Computed values

An O atom (of a hydroxyl; neighbours Zn at 2.03 Å (which has 4 O), Zn at 2.07 Å (4 O), In at 2.33 Å (6 O); H at 0.965 Å; 0.97 Å from the defect) at interstitial H (charge +1; as a hydroxyl; nearest metals Zn at 2.6 Å, Zn at 2.6 Å, Zn at 2.7 Å, In at 2.9 Å and Ga at 3.1 Å) in melt-quenched amorphous InGaZnO₄ (quench rate 270 K/ps) was studied in HSE06 on r2SCAN geometries (remark: such values missed their lab check; a learned potential made the glass), where its C_Q(¹⁷O) equals -7.03 MHz and its asymmetry ηQ of the quadrupole coupling tensor equals 0.39.